DFT results

With WC, we obtain for Mo3Ta4 [R-3m] (at the lattice parameters of V4Mo3) a density of states within about 0.2 eV of the Fermi level of 0.476 states/eV per atom. Calculations on Mg2NiAg [P4/mmm] with vdW-DF-cx (remark: doubtful: it includes the strain energy of another functional's geometry) yield a formation energy of -0.14 eV per atom.